DFT results

crystal & space group & theory & result \\
\hline
Li4CuTaO6 & C2 & DFT-HSE06 & theoretical lowest direct bandgap 2.98 eV; theoretical band gap with SOC 2.93 eV \\
calcium tin bromide (Ca₂SnBr₆) & R-3m & r2SCAN+rVV10 & theoretical lowest direct bandgap 2.77 eV; theoretical band gap with SOC 2.48 eV \\
actinium scandium uranium oxide (AcScUO₆) & P-31c & DFT-HSE06 & theoretical lowest direct bandgap 3.97 eV; theoretical band gap with SOC 3.74 eV; theoretical spin-orbit-corrected direct band-gap energy 3.74 eV \\
Zn(O₂)F₂ & P2/c & DFT-HSE06 & theoretical lowest direct bandgap 4.83 eV \\
magnesium zinc ruthenium oxide (Mg₂ZnRuO₆) & R3 & DFT-HSE06 & theoretical lowest direct bandgap 0.75 eV \\
lithium niobite (LiNbO₂) & P6₃/mmc & DFT-HSE06 & theoretical lowest direct bandgap 2.41 eV; theoretical band gap with SOC 2.36 eV \\
CaZnAsI & R-3m & DFT-HSE06 & theoretical lowest direct bandgap 1.51 eV; theoretical band gap with SOC 1.38 eV; theoretical spin-orbit-corrected direct band-gap energy 1.38 eV \\
bismuth(III) fluoride (BiF₃) & P-3c1 & GW (G0W0 from r2SCAN) & theoretical lowest direct bandgap 8.02 eV; renormalisation factor Z at the valence-band maximum 0.79; quasiparticle residue at the bottom of the conduction band 0.84; theoretical band gap with SOC 6.83 eV; theoretical spin-orbit-corrected direct band-gap energy 6.91 eV \\
CrCm₂O₆ & C2/c & DFT-HSE06 & theoretical lowest direct bandgap 2.62 eV; theoretical band gap with SOC 2.13 eV \\
C₁₈H₂₀ & P2₁/c & DFT-HSE06 & theoretical lowest direct bandgap 5.31 eV; theoretical band gap with SOC 5.29 eV \\
Ca₂NiPoO₆ & P2₁/c & DFT-HSE06 & theoretical lowest direct bandgap 1.98 eV; theoretical band gap with SOC 2.00 eV \\
C₁₅H₁₃N₃O₃ & P-1 & DFT-HSE06 & theoretical lowest direct bandgap 2.47 eV; theoretical band gap with SOC 2.47 eV \\